Within r²SCAN with spin-orbit coupling, Tl2CdCl4 (thallium cadmium chloride) (C2/c) is found to have a VBM spin splitting (r2SCAN) of 0.000 meV, a Rashba parameter at the VBM (r2SCAN) of 0.00 eV Å, a CB-edge spin splitting Δc from r2SCAN of 0.000 meV, a r²SCAN conduction-band-edge Rashba constant of 0.00 eV Å and a valley splitting Δv of the valence band edge at the r²SCAN level of 0.000 meV.
Sr4MgRe2O12 (strontium magnesium rhenium oxide) (R-3) was studied in r²SCAN with spin-orbit coupling, where its VBM spin splitting (r2SCAN) equals 0.000 meV, its Rashba parameter at the VBM (r2SCAN) equals 0.00 eV Å, its CB-edge spin splitting Δc from r2SCAN equals 0.000 meV, its r²SCAN conduction-band-edge Rashba constant equals 0.00 eV Å and its valley splitting Δv of the valence band edge at the r²SCAN level equals 0.000 meV.
LiCaBi (Pnma) was studied in r²SCAN with spin-orbit coupling, where its VBM spin splitting (r2SCAN) equals 0.000 meV, its Rashba parameter at the VBM (r2SCAN) equals 0.00 eV Å, its CB-edge spin splitting Δc from r2SCAN equals 0.000 meV, its r²SCAN conduction-band-edge Rashba constant equals 0.00 eV Å and its valley splitting Δv of the valence band edge at the r²SCAN level equals 0.000 meV.
tetragonal CsPb2Cl5 was studied in r²SCAN with spin-orbit coupling, where its VBM spin splitting (r2SCAN) equals 0.000 meV, its Rashba parameter at the VBM (r2SCAN) equals 0.00 eV Å, its CB-edge spin splitting Δc from r2SCAN equals 0.000 meV, its r²SCAN conduction-band-edge Rashba constant equals 0.00 eV Å and its valley splitting Δv of the valence band edge at the r²SCAN level equals 0.000 meV.
Within r²SCAN with spin-orbit coupling, ordered BeTe0.25Se0.75 (R3m) is found to have a VBM spin splitting (r2SCAN) of 0.000 meV, a Rashba parameter at the VBM (r2SCAN) of 0.00 eV Å, a CB-edge spin splitting Δc from r2SCAN of 0.000 meV, a r²SCAN conduction-band-edge Rashba constant of 0.02 eV Å and a valley splitting Δv of the valence band edge at the r²SCAN level of 0.000 meV.
baddeleyite-type TaON was studied in r²SCAN with spin-orbit coupling, where its VBM spin splitting (r2SCAN) equals 0.000 meV, its Rashba parameter at the VBM (r2SCAN) equals 0.00 eV Å, its CB-edge spin splitting Δc from r2SCAN equals 0.000 meV, its r²SCAN conduction-band-edge Rashba constant equals 0.00 eV Å and its valley splitting Δv of the valence band edge at the r²SCAN level equals 0.000 meV.